ordered Mg0.2Zn0.8Se0.4Te0.6 (#160) (+2% uniaxial strain along [11-20], other dimensions held) was studied in MACE-MPA-0 (machine-learned potential), where its energy relative to the unstrained cell equals 2.568 meV/atom and its uniaxial stress, positive in tension equals 1.432 GPa.
rorisite (CaFCl) (#129) (+1.2% biaxial strain in the (001) plane) was studied in PET-OMAD-S (machine-learned potential), where its energy relative to the unstrained cell equals 1.172 meV/atom and its mean in-plane stress, positive in tension equals 0.930 GPa.
InGa6As7 (#160) (-0.8% biaxial strain in the (0001) plane) was studied in GGA-PBEsol, where its energy relative to the unstrained cell equals 1.550 meV/atom and its mean in-plane stress, positive in tension equals -1.226 GPa.
Within PET-OMAD-S (machine-learned potential), Ca2AuCu4As3 (#115) (+1.2% biaxial strain in the (001) plane) is found to have an energy relative to the unstrained cell of 1.348 meV/atom and a mean in-plane stress, positive in tension of 1.022 GPa.
Within rev-vdW-DF2, C28H14Cl2N4 (P-1) (+1.5% biaxial strain in the (001) plane) is found to have an energy relative to the unstrained cell of 0.223 meV/atom and a mean in-plane stress, positive in tension of 0.235 GPa.
Within PET-OMat-S (machine-learned potential), NbW2Mo3Co7 (#160) (-3.6% biaxial strain in the (0001) plane, other dimensions held) is found to have an energy relative to the unstrained cell of 65.62 meV/atom and a mean in-plane stress, positive in tension of -25.21 GPa.
Ni2In3 (#164) (+2.4% uniaxial strain along [0001], other dimensions held) was studied in SG4 (remark: doubtful), where its energy relative to the unstrained cell equals 6.110 meV/atom.
LaOs4As12 (#204) (-0.8% uniaxial strain along [111]) was studied in PET-OMat-S (machine-learned potential), where its energy relative to the unstrained cell equals 0.710 meV/atom and its uniaxial stress, positive in tension equals -1.525 GPa.
PbCd3SeTe3 (Pmm2) (+0.5% biaxial strain in the (001) plane) was studied in r²SCAN, where its energy relative to the unstrained cell equals 0.130 meV/atom and its mean in-plane stress, positive in tension equals 0.145 GPa.
HfTa (Pm-3m) (-2.25% biaxial strain in the (001) plane) was studied in HSE (remark: doubtful), where its energy relative to the unstrained cell equals -13.50 meV/atom.
Li2Ti7Nb6O30 (P3) (-4.5% uniaxial strain along [1-100]) was studied in PET-OMat-S+D3(BJ) (machine-learned potential), where its energy relative to the unstrained cell equals 10.92 meV/atom and its uniaxial stress, positive in tension equals -6.639 GPa.
Within Stillinger-Weber (force field), ordered Cd0.5Zn0.5Se (#156) (-3.6% biaxial strain in the (0001) plane, other dimensions held) is found to have an energy relative to the unstrained cell of 31.89 meV/atom and a mean in-plane stress, positive in tension of -5.800 GPa.
BaGa2B2O7 (#63) (-1.5% biaxial strain in the (001) plane) was studied in GGA-PBEsol, where its energy relative to the unstrained cell equals 4.136 meV/atom and its mean in-plane stress, positive in tension equals -3.371 GPa.
Within r2SCAN-L, delafossite ScCuO2 (R-3m) (+4.5% biaxial strain in the (0001) plane) is found to have an energy relative to the unstrained cell of 32.00 meV/atom and a mean in-plane stress, positive in tension of 9.055 GPa.
N-Nb2O5 (#12) (-3.6% biaxial strain in the (001) plane) was studied in r²SCAN (remark: doubtful: the cell isn't fully relaxed), where its energy relative to the unstrained cell equals 44.35 meV/atom and its mean in-plane stress, positive in tension equals -13.76 GPa.
Cr3Si-type Nb3Si (-2.25% biaxial strain in the (001) plane) was studied in GGA-PBEsol (remark: doubtful), where its energy relative to the unstrained cell equals 20.24 meV/atom.
Within r²SCAN, Mg2SnCdSe4 (#12) (+1.5% biaxial strain in the (010) plane) is found to have an energy relative to the unstrained cell of 3.530 meV/atom and a mean in-plane stress, positive in tension of 1.689 GPa.
Ti2VTe4 (#2) (+0.8% biaxial strain in the (001) plane) was studied in CHGNet 0.3.0 (machine-learned potential), where its energy relative to the unstrained cell equals 0.316 meV/atom and its mean in-plane stress, positive in tension equals 0.275 GPa.
rhombohedral LaAlO3 (+1% biaxial strain in the (10-10) plane) was studied in GGA-PBEsol, where its energy relative to the unstrained cell equals 1.555 meV/atom and its mean in-plane stress, positive in tension equals 3.013 GPa.
Within PET-MAD-S 1.6 (machine-learned potential), ordered NbSn1.5Ge0.5 (#43) (+2.4% uniaxial strain along [001], other dimensions held) is found to have an energy relative to the unstrained cell of 5.535 meV/atom and a uniaxial stress, positive in tension of 3.577 GPa.
Within GGA-PBEsol, Fe2Sb3 (#167) (-0.75% biaxial strain in the (0001) plane) is found to have an energy relative to the unstrained cell of 1.095 meV/atom and a mean in-plane stress, positive in tension of -1.216 GPa.
defect chalcopyrite CdAl2Se4 (+1.6% biaxial strain in the (001) plane, other dimensions held) was studied in SevenNet-0+D3(BJ) (machine-learned potential), where its energy relative to the unstrained cell equals 2.920 meV/atom and its mean in-plane stress, positive in tension equals 1.112 GPa.
Within PET-OMAD-S (machine-learned potential), YPd5Se (P4/mmm) (+3% uniaxial strain along [001]) is found to have an energy relative to the unstrained cell of 6.090 meV/atom and a uniaxial stress, positive in tension of 3.984 GPa.
CB4Cl6O (#160) (+1.5% shear strain between [11-20] and [0001]) was studied in rVV10, where its energy relative to the unstrained cell equals 0.065 meV/atom and its shear stress equals 0.066 GPa.
TiAl3-type VPt3 (+1.5% biaxial strain in the (100) plane) was studied in MACE-MPA-0 (machine-learned potential), where its energy relative to the unstrained cell equals 6.341 meV/atom and its mean in-plane stress, positive in tension equals 4.341 GPa.
Ag4Cd2SiGeS8 (Pm) (+2% biaxial strain in the (001) plane, other dimensions held) was studied in SevenNet-0 (machine-learned potential), where its energy relative to the unstrained cell equals 6.039 meV/atom and its mean in-plane stress, positive in tension equals 1.995 GPa.
In3Ga4Sb4As3 (#160) (+3.6% biaxial strain in the (0001) plane, other dimensions held) was studied in SG4, where its energy relative to the unstrained cell equals 25.21 meV/atom and its mean in-plane stress, positive in tension equals 3.710 GPa.
Within rigid-ion Morse (force field), ordered Ba0.5Sr0.5TiO3 (#123) (+0.8% biaxial strain in the (001) plane) is found to have an energy relative to the unstrained cell of 1.149 meV/atom and a mean in-plane stress, positive in tension of 1.813 GPa.
Bi2O2Se (#139) (+0.75% shear strain between [001] and [100]) was studied in LAK, where its energy relative to the unstrained cell equals 0.026 meV/atom and its shear stress equals -0.009 GPa.
Within PET-OMat-S (machine-learned potential), CrRh (#51) (+3.6% shear strain between [010] and [001]) is found to have an energy relative to the unstrained cell of 4.253 meV/atom and a shear stress of 3.092 GPa.
Zr5TaSi4 (P4/m) (+1.2% biaxial strain in the (001) plane) was studied in PET-OMAD-S (machine-learned potential), where its energy relative to the unstrained cell equals 3.528 meV/atom and its mean in-plane stress, positive in tension equals 2.641 GPa.
MgZrZn (#129) (+1.5% shear strain between [100] and [001]) was studied in PET-MAD-S 1.6 (machine-learned potential) (remark: doubtful: it relaxed to a cell whose proportions differ from the given one's by over 8%), where its energy relative to the unstrained cell equals 0.763 meV/atom and its shear stress equals 0.850 GPa.